DFT results

r2SCAN gives tetragonal Zr3In (I4/mmm) a computed VBM–CBM gap of 0.00 eV.
r²SCAN+rVV10 gives NiNb3F18 (R-3) a computed VBM–CBM gap of 0.97 eV.
an optimally tuned hybrid with spin-orbit coupling gives Bi2O2(C4O4) (C2/m) a computed VBM–CBM gap of 3.85 eV.
HSE06 gives cubic Tl2Pt2O7 (Fd-3m) a computed VBM–CBM gap of 1.92 eV.
HSE06 gives In7As5Te3 (R3m) a computed VBM–CBM gap of 0.77 eV.
HSE06 predicts that Be5TiN4 (Pbcm) has a computed VBM–CBM gap of 1.40 eV.
r2SCAN gives monoclinic Sc6N5F (C2/m) a computed VBM–CBM gap of 0.00 eV.
r²SCANh gives tetragonal Li5InAs2Te (I-4m2) a computed VBM–CBM gap of 1.78 eV.